Compound, Space group, Case, Functional, Remark, Result
triclinic Pd13Ni2, P-1, "neutral Pd-site vacancy (site 4 of 7), cell size N_atoms = 30", r2SCAN meta-GGA, -, DOS near EF (about ±0.4 eV) 1.123 states/eV per atom; spin polarization P close to the Fermi level -36.77 %; net spin magnetization integrated over the cell 13.04 μB; largest single-site spin moment (m_max) 1.264 μB
tetragonal Ti8Sn, I4/mmm, "neutral Ti-site vacancy (next to 2 Sn and 10 Ti), cell size N_atoms = 27", HSE06 hybrid DFT, -, DOS near EF (about ±0.4 eV) 0.736 states/eV per atom
tetragonal dihafnium silicide (Hf2Si), I4/mcm, "substitutional Cu impurity at the Hf site, with 25% copper", r2SCAN+SOC, -, DOS near EF (about ±0.4 eV) 0.657 states/eV per atom
monoclinic LaRuPbSi, P21/m, -, HSE06 hybrid DFT, -, DOS near EF (about ±0.4 eV) 0.301 states/eV per atom
monoclinic Ag5Al6, C2/m, -, DFT-LDA, -, DOS near EF (about ±0.4 eV) 0.299 states/eV per atom
A15 Nb3Au, -, "substitutional Ca impurity at the Au site, 1-in-8 replacement", HSE06 hybrid DFT, -, DOS near EF (about ±0.4 eV) 0.917 states/eV per atom
rhombohedral Hf2Zr3C2N3, R3m, -, r2SCAN meta-GGA, doubtful, DOS near EF (about ±0.4 eV) 0.210 states/eV per atom
orthorhombic Zr4C3O, Cmmm, "substitutional F impurity at the O site, 1-in-4 replacement", r2SCAN+rVV10, -, DOS near EF (about ±0.4 eV) 0.244 states/eV per atom